Simulation summary

formula; system; functional; remark; result
OH- and H-passivated Si(100)-2×1 (one of each per dimer, OH lining one side of the row and H the other); "F atom (bonded to Si of the surface; one of 2 alike) of reacted F2 (split into 2 × F (on Si)), coverage 0.85 per nm²"; HSE06 ΔSCF on r2SCAN+rVV10 geometries; other products may be lower; binding energy E_b of the fluorine 1s level with respect to the vacuum level of the surface without adsorbates (calibrated to one measured line) 689.99 eV
hydroxylated monoclinic HfO2(-111), with 2.3 terminal OH and 2.3 bridging OH per nm²; "F atom (in F4HMoO; bonded to Mo, and to Hf of the surface; one of 2 alike) of the adsorbed product of the step O-MoF5* + H2O → O-MoF4(OH)* + HF (earlier: MoF6 binds at O-H and loses F as HF), coverage 0.76 per nm²"; HSE06 ΔSCF on r2SCAN+rVV10 geometries; "its lab check passed, but had no case like this; the product may have lower forms"; binding energy E_b of the fluorine 1s level with respect to the vacuum level of the surface without adsorbates (calibrated to one measured line) 690.14 eV
α-cristobalite SiO2(101) with 4.9 single silanols per nm²; "F atom (in C2F4; bonded to C; one of 4 alike) of reacted C2F4 (turned into C2HF4O (with OH from the slab, on Si)), coverage 0.61 per nm²"; r2SCAN ΔSCF on r2SCAN+rVV10 geometries; "its lab check passed, but had no case like this; other products may be lower"; binding energy E_b of the fluorine 1s level with respect to the vacuum level of the surface without adsorbates (calibrated to one measured line) 692.69 eV
amorphous Al2O3 with 7.2 F per nm²; "F atom (bonded to H, and to Al of the surface; donating an H bond to F) of intact adsorbed HF, coverage 0.90 per nm²"; r2SCAN ΔSCF on r2SCAN+rVV10 geometries; "its lab check passed, but had no case like this; one small patch, and a learned potential made the glass; the surface is metastable, as it has a lower form; at best metastable, as a reacted form is lower; a bond of the surface opens"; binding energy E_b of the fluorine 1s level with respect to the vacuum level of the surface without adsorbates (calibrated to one measured line) 694.22 eV
clean Ru(0001) surface; "F atom (in F3S; bonded to S; one of 3 alike) of reacted SF6 (split into F3S (on Ru) and 3 × F (on Ru)), coverage 0.99 per nm²"; r2SCAN ΔSCF on r2SCAN+rVV10 geometries; "its lab check passed, but had no case like this; other products may be lower"; F 1s binding energy (referenced to the Fermi level, calibrated to one measured line) 686.09 eV